optPBE-vdW run on wolframite-type gallium niobate finished: relative energy vs. the C2/m polymorph = -0.65 meV/atom